bare Cu(111), reaction [C4H9S]* + CoCp(CO)2 → [C4H9S]Co(C5H5)(CO)* + CO (CoCp(CO)2 = dicarbonyl(cyclopentadienyl)cobalt) at a full inhibitor layer of butanethiol (bound by BuSH → C4H9S* + ½ H2; 6.1 per nm²), less one molecule per cell,, 1.48 nm² cell | r2SCAN+rVV10 | reacting Co-S distance at the transition state: 2.23 Å | reacting Co-C distance at the transition state: 2.97 Å